Computed values

Compound, Symmetry, Case, Theory, Calculated energy gap [eV]
Mo₂S₁₀Sn₂V, #164, -, HSE, 0.00
YTi2As3, I4/mmm, on the lattice of YSc2As3, MS-B86bl, 0.00
Co₄Sc₂TiZr, #123, biaxially strained by +3.6% in the (100) plane, BEEF-vdW, 0.00
F₄NiSr, #63, -, HSE, 5.43
Co₃Ni₂Ru₃, #71, -, TASK, 0.00
Al₂B₂Ru, #127, -, r²SCAN, 0.00
Al₂N₈Sc₃Y₃, #160, "ε_[1-100] = -0.75%, uniaxial", r²SCAN, 0.50
AuNaTe, #194, -, HSE, 0.17